{"formula": "silicon dioxide", "sg": "C2221", "case": "uniaxially strained by +3% along [001]", "xc": "HSE06@PBE", "calculated band gap [eV]": 7.39, "expt.": "unstrained SiO2 (α-quartz, P3121): band gap = 8.9 eV"}
{"formula": "GeSb2Se4", "sg": "I-4m2", "xc": "DFT-LDA", "lowest optical phonon at the zone centre (negative if imaginary) [cm⁻¹]": -97.86}